According to transition-state theory with Eckart tunneling on ωB97M-V//ωB97X-D3(BJ), the gas-phase insertion TiCpCl3 + SiCl2 → Ti(SiCl3)CpCl2 (remark: this method missed its lab check on rates; overstated, as the saddle lies below the reactants; may be far slower at low pressure) has a log10 of the reaction probability per collision (100 °C, high-pressure limit) of -5.2, a log10 of the reaction probability per collision (200 °C, high-pressure limit) of -5.6, a log10 of the reaction probability per collision (300 °C, high-pressure limit) of -5.8 and a log10 of the reaction probability per collision (400 °C, high-pressure limit) of -5.9.

According to transition-state theory with Eckart tunneling on ωB97M-V//ωB97X-D3(BJ), SiF4 + BH3 → SiHF3 + BH2F (gas-phase ligand exchange) (remark: not checked against measurements) has a log10 of the reaction probability per collision (100 °C, high-pressure limit) of -12.3, a log10 of the reaction probability per collision (200 °C, high-pressure limit) of -10.5, a log10 of the reaction probability per collision (300 °C, high-pressure limit) of -9.3 and a log10 of the reaction probability per collision (400 °C, high-pressure limit) of -8.4.

According to transition-state theory on rev-vdW-DF2//r2SCAN+rVV10, the reaction H2 → H* + H* on clean (111) facet of Rh (A = 0.99 nm², P = 10 Pa) (remark: r2SCAN+rVV10 missed its lab check on barriers; its electronic state is in doubt; no saddle was found; r2SCAN+rVV10's magnetism here may be an artefact) has a log10 of the reaction probability per collision (250 °C) of 0.0.

According to transition-state theory with Eckart tunneling on ωB97M-V//ωB97X-D3(BJ), the gas-phase reaction Mo(cyclo[CH2CHCHCHCHCHCH])(CO)2 + B(OH)(OSiH3)2 → MoH(cyclo[CH2CHCHCHCHCHCH])(OB(OSiH3)2)(CO)2 (second reactant: a molecular model of boron's hydroxyl; surface modeled: silica) (remark: not checked against measurements) has a log10 of the reaction probability per collision (100 °C, high-pressure limit) of -7.4, a log10 of the reaction probability per collision (200 °C, high-pressure limit) of -7.3, a log10 of the reaction probability per collision (300 °C, high-pressure limit) of -7.3 and a log10 of the reaction probability per collision (400 °C, high-pressure limit) of -7.2.

At the transition-state theory on r2SCAN+rVV10 level, the reaction [C2H5O]* + Mo(PhEt)2 → [C2H5O]Mo(PhEt)* + PhEt (Mo(PhEt)2 = bis(ethylbenzene)molybdenum) at a full inhibitor layer of ethanol (bound by EtOH + OH* → C2H5O* + H2O; 5.4 per nm²), less one molecule per cell, on amorphous Al2O3 with 7.2 OH per nm² (1.11 nm² cell, gas at 10 Pa) (remark: not checked against measurements; from a constrained structure, not a true saddle; one patch of a glass that a learned potential made; the slab has a lower form; the top may be a constrained point on the way into the layer; with estimated vibrations) shows a log10 of the reaction probability per collision (250 °C) of -27.1.

At the transition-state theory on ωB97M-V//r2SCAN+rVV10 level, the reaction O-H* + Zr(NMe2)4 → O-Zr(NMe2)3* + HNMe2 (Zr(NMe2)4 = tetrakis(dimethylamido)zirconium) at a full inhibitor layer of (dimethylamino)trimethylsilane (bound by SiMe3(NMe2) + H* → SiC3H9* + C2H7N; 3.0 per nm²) on hydroxylated m-ZrO2(-111) slab carrying 4.5 bridging OH per nm² (A = 1.33 nm², P = 10 Pa) (remark: not checked against measurements; a higher saddle may lie on the way; no saddle was found; the products lie above the transition state; with estimated vibrations) shows a log10 of the reaction probability per collision (250 °C) of -37.0.

At the transition-state theory on rev-vdW-DF2//r2SCAN+rVV10 level, the reaction Ru(tmm)(CO)3 → Ru(CO)3* + tmm* (Ru(tmm)(CO)3 = tricarbonyl(trimethylenemethane)ruthenium) at a full inhibitor layer of bis(dimethylamino)dimethylsilane (bound by SiMe2(NMe2)2 → SiC4H12N* + C2H6N*; 1.3 per nm²), less one molecule per cell, on clean (001) surface of C54-type TiSi2 (A = 1.57 nm², P = 10 Pa) (remark: not checked against measurements; an upper limit; the slab has a lower form; with estimated vibrations) shows a log10 of the reaction probability per collision (250 °C) of 0.0.

At the transition-state theory with Eckart tunneling on ωB97M-V//ωB97X-D3(BJ) level, the gas-phase silylation reaction TiBr4 + Si2Cl6 → Ti(SiCl3)Br3 + SiBrCl3 (remark: not checked against measurements) shows a log10 of the reaction probability per collision (100 °C, high-pressure limit) of -37.7, a log10 of the reaction probability per collision (200 °C, high-pressure limit) of -31.0, a log10 of the reaction probability per collision (300 °C, high-pressure limit) of -26.6 and a log10 of the reaction probability per collision (400 °C, high-pressure limit) of -23.5.